Calculated properties

r²SCAN run on titania-II in Pbcn, No. 60, (110) slab, film 7.0 angstroms in thickness finished: electron affinity = 4.53 eV; vs experiment: TiO2 (phase not stated): electron affinity 4.8 eV (single crystal, (110) face, derived from measured work function minus bulk Fermi level depth, UPS and conductivity)
GGA-PBEsol run on TaSi2 in P3212, Pb substituting for Si, 1 in 18 finished: density of states within about 0.4 eV of the Fermi level = 0.307 states/eV per atom
r²SCAN run on ScIr2In in P4/mmm, neutral Ir vacancy, 32-atom cell finished: mean outward shift of the defect site's first shell of neighbours = -0.016 Å, largest shift of a host atom = 0.060 Å
HISS run on Y-Sc-Pt compound Y5ScPt6 in C2/m, No. 12, neutral V(Pt) (next to 6 Pt, 1 Sc and 7 Y), 24-atom supercell finished: density of states within about 0.4 eV of the Fermi level = 0.455 states/eV per atom
r2SCAN+SOC run on CHf3N4Zr2 in I4/mmm, No. 139, Ta(Zr), 1 of 10 replaced (remark: doubtful) finished: density of states within about 0.4 eV of the Fermi level = 0.261 states/eV per atom
TM run on Ca2NSbZn in P4/mmm, No. 123 finished: volume = 19.8 Å³/atom
BEEF-vdW run on BaPbNb2O6 in P4/mmm finished: density of states within about 0.4 eV of the Fermi level = 0.307 states/eV per atom
GGA-PBEsol run on Rb6Se5Te in P31m, No. 157 (remark: doubtful: the cell and its end members may not have kept one structure) finished: energy of mixing from RbSe and RbTe in the P-62m structure = 4.721 meV/atom
HSE run on cubic double perovskite strontium aluminum niobate, Ni(Al), 1 of 4 replaced (remark: doubtful) finished: computed widest gap near the Fermi level = 2.474 eV
WC run on AuGeP2 in I-42d, No. 122 finished: density of states within about 0.4 eV of the Fermi level = 0.422 states/eV per atom
r²SCAN run on Mg2Cu3Ge (magnesium copper germanide) in P63/mmc, No. 194, Cd(Mg), 1 of 12 replaced finished: lattice constant a = 5.025 Å, lattice constant c = 7.970 Å, mean distance from the doped site to its 16 nearest neighbours = 2.956 Å, change in volume per atom = 0.260 %
HSE12s run on O8Si3Zn2 in C2/m, No. 12 finished: computed widest gap near the Fermi level = 5.340 eV, computed gap between filled and empty levels = 5.340 eV
r²SCAN run on Cs5Br3I2 in C2/m, neutral F interstitial, 30-atom cell, from the pure elements finished: defect formation energy = -0.94 eV
r2SCAN+D3(BJ) run on TaNbSnO6 (tantalum niobium tin oxide) in C2, No. 5 finished: hole mass (harmonic mean over directions) = 1.041 m_e, energy of mixing from Ta2SnO6 and Nb2SnO6 in the C2/c structure = 0.550 meV/atom
SOGGA run on Cs3HSe2O8 in C2/m, Rb substituting for Cs (9-fold site), 1 in 6 (remark: doubtful: the cells may differ in a second way, such as a distortion that only some of them made, so their differences needn't come from the stated change) finished: computed widest gap near the Fermi level = 3.740 eV, computed gap between filled and empty levels = 3.740 eV
DSH run on yttrium monoaluminate perovskite finished: computed widest gap near the Fermi level = 8.938 eV, computed gap between filled and empty levels = 8.938 eV